Calculated properties

DFT (r2SCAN) run on Rh4ZnAl3 in I4/mmm finished: mean net atomic charge of Rh from Bader analysis = -1.67 e, mean net atomic charge of Zn from Bader analysis = 0.46 e, mean net atomic charge of Al from Bader analysis = 2.07 e
r2SCAN+rVV10 run on zinc-blende InAs in F-43m finished: mean net atomic charge of In from Bader analysis = 0.84 e, mean net atomic charge of As from Bader analysis = -0.84 e
r2SCAN+rVV10 run on rhombohedral Bi6GaIn8 in R-3 finished: mean net atomic charge of In from Bader analysis = 0.26 e, mean net atomic charge of Ga from Bader analysis = 0.15 e, mean net atomic charge of Bi from Bader analysis = -0.38 e
r2SCAN+rVV10 run on GeP in P-3m1 finished: mean net atomic charge of Ge from Bader analysis = 0.47 e, mean net atomic charge of P from Bader analysis = -0.47 e
r2SCAN+rVV10 run on monoclinic NbBaRbSe4 in P2_1/m finished: mean net atomic charge of Rb from Bader analysis = 0.83 e, mean net atomic charge of Ba from Bader analysis = 1.47 e, mean net atomic charge of Nb from Bader analysis = 1.67 e, mean net atomic charge of Se from Bader analysis = -0.99 e
DFT (r2SCAN) run on tetragonal Pt9Mn2Sc in P4/mmm finished: mean net atomic charge of Sc from Bader analysis = 1.72 e, mean net atomic charge of Mn from Bader analysis = 1.12 e, mean net atomic charge of Pt from Bader analysis = -0.44 e
DFT (r2SCAN) run on ScAsS in P4/nmm finished: mean net atomic charge of Sc from Bader analysis = 1.79 e, mean net atomic charge of As from Bader analysis = -0.51 e, mean net atomic charge of S from Bader analysis = -1.28 e
DFT (r2SCAN) run on Cr2OSe in P21/m finished: mean net atomic charge of Cr from Bader analysis = 1.26 e, mean net atomic charge of O from Bader analysis = -1.35 e, mean net atomic charge of Se from Bader analysis = -1.17 e